## NbTe2 in P-6m2, No. 187, -3% uniaxial strain along [1-100], other dimensions held
r2SCAN+D3(BJ) results
average nearest-neighbour interatomic distance: 2.770 Å
distance from tellurium to the closest atom in its first coordination shell: 2.764 Å
first-shell Te bond distance (max.): 2.796 Å

## Ta7Pd6 in R-3m, on the lattice of Ta7Ag6
GGA-PBEsol results
average nearest-neighbour interatomic distance: 2.711 Å
mean bond length between the Pd site and its 12 nearest neighbours: 2.842 Å

## Ir5CuAl4 in P4/mmm, No. 123, -1.5% biaxial strain in the (001) plane, other dimensions held
r²SCAN results
average nearest-neighbour interatomic distance: 2.533 Å
distance from copper to the closest atom in its first coordination shell: 2.579 Å
first-shell Cu bond distance (max.): 2.942 Å

## KLa2MnO5 in Immm, No. 71, spins 120° spiral
GGA-PBEsol results
average nearest-neighbour interatomic distance: 2.229 Å

## FeB-type TiSi in Pnma, No. 62, +2.4% shear strain between [001] and [100]
r²SCAN results
average nearest-neighbour interatomic distance: 2.474 Å
distance from titanium to the closest atom in its first coordination shell: 2.550 Å
first-shell Ti bond distance (max.): 2.783 Å

## Ti2Si2O7 in C2/m
GGA-PBEsol results
remark: doubtful
average nearest-neighbour interatomic distance: 1.709 Å

## MgCd2HgS4 in I-42m, +1.6% uniaxial strain along [100], other dimensions held
HSE results
average nearest-neighbour interatomic distance: 2.504 Å
distance from magnesium to the closest atom in its first coordination shell: 2.465 Å
first-shell Mg bond distance (max.): 2.465 Å

## V11Co in Immm, +2.4% uniaxial strain along [001], other dimensions held
r²SCAN results
average nearest-neighbour interatomic distance: 2.556 Å
distance from vanadium to the closest atom in its first coordination shell: 2.551 Å
first-shell V bond distance (max.): 2.608 Å

## ordered Sn0.625Ge0.375O in P4mm, No. 99, +1.5% biaxial strain in the (001) plane, other dimensions held
r2SCAN+rVV10 results
average nearest-neighbour interatomic distance: 2.160 Å
distance from tin to the closest atom in its first coordination shell: 2.212 Å
first-shell Sn bond distance (max.): 2.218 Å

## Yb2AgAuIn4 in Amm2, No. 38, +3% uniaxial strain along [010], other dimensions held
r²SCAN results
average nearest-neighbour interatomic distance: 2.912 Å
distance from silver to the closest atom in its first coordination shell: 2.845 Å
first-shell Ag bond distance (max.): 3.299 Å

## HfTi3Si2C6 in P3m1, +2.4% uniaxial strain along [11-20], other dimensions held
GGA-PBEsol results
average nearest-neighbour interatomic distance: 1.978 Å
distance from silicon to the closest atom in its first coordination shell: 1.865 Å
first-shell Si bond distance (max.): 1.999 Å

## CuCNSe in P63mc, No. 186, on the lattice of CuCNS
r²SCAN results
average nearest-neighbour interatomic distance: 1.485 Å
average distance from the Se site to the atoms in its nearest-neighbour shell: 1.790 Å

## Cu3Se2 in R32, No. 155, +3.6% biaxial strain in the (0001) plane, other dimensions held
r²SCAN results
average nearest-neighbour interatomic distance: 2.523 Å
distance from selenium to the closest atom in its first coordination shell: 2.523 Å
first-shell Se bond distance (max.): 2.529 Å

## Ag2CoGeSe4 in Pmn21, No. 31, spins up-up-down-down
GGA-PBEsol results
average nearest-neighbour interatomic distance: 2.393 Å

## K4Au4SnGe in C2, No. 5, on the lattice of K4Au4SnPb
r²SCAN results
average nearest-neighbour interatomic distance: 2.951 Å
mean bond length between the Ge site and its 4 nearest neighbours: 2.643 Å

## scheelite-type BaWO4 in I41/a, No. 88, +4.5% shear strain between [001] and [110]
HSE results
average nearest-neighbour interatomic distance: 1.936 Å
distance from tungsten to the closest atom in its first coordination shell: 1.782 Å
first-shell W bond distance (max.): 1.785 Å

## Ba3SrPb2O8 in Amm2, No. 38, on the lattice of Ba3SrSn2O8
HSE results
average nearest-neighbour interatomic distance: 2.207 Å
mean bond length between the Pb site and its 6 nearest neighbours: 2.096 Å

## FePt3 in I4/mmm, No. 139, +1.5% biaxial strain in the (001) plane, other dimensions held
GGA-PBEsol results
average nearest-neighbour interatomic distance: 2.745 Å
distance from platinum to the closest atom in its first coordination shell: 2.745 Å
first-shell Pt bond distance (max.): 2.768 Å

## K4Cd4As2BiSb in I4mm, No. 107, -3.6% biaxial strain in the (110) plane, other dimensions held
HSE results
average nearest-neighbour interatomic distance: 3.026 Å
distance from potassium to the closest atom in its first coordination shell: 3.395 Å
first-shell K bond distance (max.): 3.768 Å

## Ag2CrO2 in P-3m1, No. 164, spins 120° spiral
GGA-PBEsol results
average nearest-neighbour interatomic distance: 2.061 Å

## Sc5AgS8 in F-43m, No. 216, +1% biaxial strain in the (111) plane, other dimensions held
HSE results
average nearest-neighbour interatomic distance: 2.518 Å
distance from scandium to the closest atom in its first coordination shell: 2.480 Å
first-shell Sc bond distance (max.): 2.686 Å

## Pb5Ge4Si7 in Pm, No. 6, +3.6% shear strain between [010] and [001]
r²SCAN results
average nearest-neighbour interatomic distance: 2.503 Å
distance from lead to the closest atom in its first coordination shell: 2.592 Å
first-shell Pb bond distance (max.): 3.517 Å

## Ir3PdNi4 in Pmm2, No. 25, on the lattice of Co3PdNi4
GGA-PBEsol results
average nearest-neighbour interatomic distance: 2.397 Å
mean bond length between the Ir site and its 12 nearest neighbours: 2.520 Å

## TiTa2NbS8 in P2/m, No. 10, +5.4% shear strain between [100] and [001]
r2SCAN+D3(BJ) results
average nearest-neighbour interatomic distance: 2.446 Å
distance from niobium to the closest atom in its first coordination shell: 2.475 Å
first-shell Nb bond distance (max.): 2.477 Å